Crystal & Space group & System & Theory & Remark & Result \\
\hline
ScZrZn$_3$ & Cmcm & (001) surface plane, 8.5 Å thick & HSE & - & electronic density of states near the Fermi level (within about 0.2 eV) 1.010 states/eV per atom \\
Ca5PdAg4 & P4/mmm & (101) surface, 3.5 Å film & HISS & - & workfunction 3.09 eV \\
Sc$_2$TiSnN & P4/mmm & lanthanum substituting for scandium, substitution level 1/12 & DFT-LDA & - & electronic density of states near the Fermi level (within about 0.4 eV) 0.830 states/eV per atom \\
ScAu$_2$Si & Cmcm & (110) surface plane, 11.1 Å thick & PET-MAD-S 1.6 (machine-learned potential) & - & surface energy σ 1.54 J m-2 \\
Ti$_4$Nb$_2$Mo & - & film, in (001) orientation,, film thickness ca. 12 Å, Miller–Bravais indices {11-20} in the hexagonal parent, Ta substitution at the outermost Nb positions & v2-sregTM & - & workfunction 4.12 eV \\
ordered HgSe$_{0.5}$Te$_{0.5}$ & I-42d & - & GGA-PBEsol & - & calculated energy separation between the highest filled and lowest empty states 0.000 eV \\
TiSi$_4$TaC$_6$ & P3m1 & neutral carbon-site vacancy (site 6 of 6), 48-atom simulation cell & optB88-vdW & - & electronic density of states near the Fermi level (within about 0.4 eV) 0.180 states/eV per atom \\
Ti$_4$Ru$_5$Sn & P4/mmm & - & r2SCAN+D3(BJ)-ATM & doubtful: it includes the strain energy of another functional's geometry & formation energy -0.72 eV atom⁻¹ \\
KAg$_2$VO$_4$ & I-42m & neutral vanadium-on-silver antisite defect, 32-atom simulation cell & r²SCAN & - & total magnetic moment per cell 3.926 Bohr magnetons \\
Ti$_5$Sn$_3$ & P6$_3$/mcm & potassium substituting for titanium (15-fold site), substitution level 1/20 & SG4 & - & electronic density of states near the Fermi level (within about 0.4 eV) 0.948 states/eV per atom \\
Hf$_3$Ti$_3$VN$_7$ & R3m & - & SOGGA11 & - & electronic density of states near the Fermi level (within about 0.4 eV) 0.439 states/eV per atom \\
Sr4IrO6 & R-3c & Se substituting for O, 1 in 24 & optPBE-vdW & - & calculated maximum bandgap in the neighbourhood of the Fermi energy 1.802 eV; calculated energy separation between the highest filled and lowest empty states 0.000 eV \\
Cs$_2$UO$_4$ & I4/mmm & (100) surface plane, 10.9 Å thick & HSE & - & ionisation energy 4.18 eV \\
EuIn$_4$ & - & film, in (110) orientation,, about 9 Å thick, with magnesium in place of the outermost indium & r²SCAN & - & workfunction 3.26 eV \\
1T-ZrTe2 & P-3m1 & Sn substituting for Zr, 1 in 9 & rVV10 & - & electronic density of states near the Fermi level (within about 0.4 eV) 0.380 states/eV per atom \\
HfZr2N & R-3m & - & GGA-PBEsol & - & formation energy -0.95 eV atom⁻¹ \\